crystal, case, method, remark, BE(O 1s) relative to E_vac of the surface prior to adsorption (single-line experimental calibration) [eV], O 1s core-level shift with respect to the substrate line [eV], initial-state contribution to the O 1s core-level shift relative to the substrate peak [eV], final-state term of ΔEB(O 1s) relative to the substrate peak [eV]
hydroxylated monoclinic HfO2(001) surface (7.6 bridging OH/nm²), "surface O atom (bonded to H and 2 Hf, and to Hf of the adsorbate; level with the adsorbate-free surface's top heavy atom) beside intact adsorbed Hf(NMe2)4, surface coverage 0.95 nm⁻²", r2SCAN ΔSCF on r2SCAN+rVV10 geometries, "its lab check passed, but had no case like this; at best metastable, as a reacted form is lower", 536.85, 1.55, 0.74, 0.81